Q: What does rev-vdW-DF2 with spin-orbit coupling give for a 4-layer MoS₂ slab with stacking order AbA-BcB-AbA-BaB (site order: bottom to top, uppercase = anion) (remark: not checked against measurements)?
A: The layer 1 contribution to the CBM (layers counted from the bottom) is 12 %, the layer 2 contribution to the CBM (layers counted from the bottom) is 24 %, the layer 3 contribution to the CBM (layers counted from the bottom) is 45 % and the layer 4 contribution to the CBM (layers counted from the bottom) is 19 %.

Q: What does rev-vdW-DF2 with spin-orbit coupling give for a 4-layer stack of H-MoTe2 in AbA BcB CaC AcA stacking (sites lettered from the bottom, anions in capitals) (remark: not checked against measurements)?
A: The layer 1 contribution to the CBM (layers counted from the bottom) is 28 %, the layer 2 contribution to the CBM (layers counted from the bottom) is 38 %, the layer 3 contribution to the CBM (layers counted from the bottom) is 24 % and the layer 4 contribution to the CBM (layers counted from the bottom) is 9 %.

Task: estimate the HSE06 on r²SCAN+rVV10 geometries result for a 4-layer stack of InSe in AbbA BccB CaaC AccA stacking (sites lettered from the bottom, anions in capitals) (remark: not checked against measurements).
Answer: layer 1 contribution to the CBM (layers counted from the bottom) 18 %, layer 2 contribution to the CBM (layers counted from the bottom) 31 %, layer 3 contribution to the CBM (layers counted from the bottom) 32 % and layer 4 contribution to the CBM (layers counted from the bottom) 20 %

Task: estimate the HSE06 on r²SCAN+rVV10 geometries result for a 4-layer stack of BN in Ab Ca Ac Cb stacking (sites lettered from the bottom, anions in capitals) (remark: not checked against measurements).
Answer: layer 1 contribution to the CBM (layers counted from the bottom) 14 %, layer 2 contribution to the CBM (layers counted from the bottom) 36 %, layer 3 contribution to the CBM (layers counted from the bottom) 36 % and layer 4 contribution to the CBM (layers counted from the bottom) 14 %

Q: What does HSE06 on r²SCAN+rVV10 geometries give for a 4-layer MoSe₂ slab with an AbA-CaC-AcA-CbC stacking sequence (site order: bottom to top, uppercase = anion) (remark: not checked against measurements)?
A: The layer 1 contribution to the CBM (layers counted from the bottom) is 11 %, the layer 2 contribution to the CBM (layers counted from the bottom) is 39 %, the layer 3 contribution to the CBM (layers counted from the bottom) is 39 % and the layer 4 contribution to the CBM (layers counted from the bottom) is 11 %.

Task: estimate the r²SCAN+rVV10 result for a 4-layer WS₂ slab with stacking order AbA-BcB-AbA-BaB (site order: bottom to top, uppercase = anion) (remark: not checked against measurements).
Answer: layer 1 contribution to the CBM (layers counted from the bottom) 10 %, layer 2 contribution to the CBM (layers counted from the bottom) 22 %, layer 3 contribution to the CBM (layers counted from the bottom) 44 % and layer 4 contribution to the CBM (layers counted from the bottom) 24 %

Q: What does HSE06 on r²SCAN+rVV10 geometries give for few-layer WSe₂ (N = 4, stacking order AbA BcB CbC AcA) (site order: bottom to top, uppercase = anion) (remark: not checked against measurements)?
A: The layer 1 contribution to the CBM (layers counted from the bottom) is 16 %, the layer 2 contribution to the CBM (layers counted from the bottom) is 34 %, the layer 3 contribution to the CBM (layers counted from the bottom) is 34 % and the layer 4 contribution to the CBM (layers counted from the bottom) is 16 %.